α-quartz SiO2, Va_O-Sn_Si, spin magnetic moments of 1 and 0 μB in charge states -1 and -2, respectively | DD-r²SCAN (remark: the same atoms are lower as another defect; such values missed their lab check) | vertical PL energy, conduction band electron captured by the defect at q = -1 0.06 eV | optical ionization energy (vertical) for electron detrapping from charge -2 2.87 eV | vertical transition energy for radiative hole capture, initial charge state -2 7.71 eV | vertical optical ionization energy, hole to the valence band, initial charge state -1 10.52 eV
monoclinic HfO2 (space group P21/c), Si_Hf, spin magnetic moments of 1 and 0 μB in charge states +1 and 0, respectively | HSE06 (remark: such energies were too low in their lab check) | vertical PL energy, conduction band electron captured by the defect at q = +1 3.36 eV
wurtzite GaN (space group P63mc), Cd on Ga's site, net spin 1 μB at charge 0 and 0 μB at charge -1 | HISS (remark: such values missed their lab check) | vertical PL energy, conduction band electron captured by the defect at q = 0 2.66 eV | optical ionization energy (vertical) for electron detrapping from charge -1 3.82 eV | vertical transition energy for radiative hole capture, initial charge state -1 0.24 eV | vertical optical ionization energy, hole to the valence band, initial charge state 0 1.40 eV
Si, H_i-C_i, spin magnetic moments of 0 and 1 μB in charge states +1 and 0, respectively | DD-r²SCAN (remark: such values missed their lab check) | vertical PL energy, conduction band electron captured by the defect at q = +1 0.55 eV | optical ionization energy (vertical) for electron detrapping from charge 0 0.82 eV | vertical transition energy for radiative hole capture, initial charge state 0 0.33 eV | vertical optical ionization energy, hole to the valence band, initial charge state +1 0.60 eV